formula & case & functional & remark & thermodynamic charge-state transition energy (+2/+1) from the valence band top of In0.5Ga0.5As [eV] & thermodynamic charge-state transition energy (+2/0) from the valence band top of In0.5Ga0.5As [eV] \\
\hline
O vacancy near the Al2O3/cation-terminated In0.5Ga0.5As(001) interface & 4.5 Å into the amorphous Al2O3 from interface 2, the lower cation-terminated (001) face of In0.5Ga0.5As against Al2O3, at a site bonded to 3 Al & TASK & one site in one model; one charge is only metastable; a lower structure may be missing; the same calculation in HSE06 missed its lab check & 2.19 & 2.17 \\